Computed values

1. amorphous SiO2 bearing 4.1 fluorine atoms per square nanometer, C atom (in C4H12HfO4; bonded to 3 H and O; C-O 1.45 Å) of reacted Hf(OMe)4 (split into C3H9HfO3 (on O) and CH3O (on Si)), coverage 0.69 per nm²: PBEsol ΔSCF on r²SCAN+rVV10 geometries (remark: its lab check passed, but had no case like this; one small patch, and a learned potential made the glass; the surface is metastable, as it has a lower form; other products may be lower) C 1s binding energy (referenced to the vacuum level of the adsorbate-free surface, calibrated to one measured line) 292.07 eV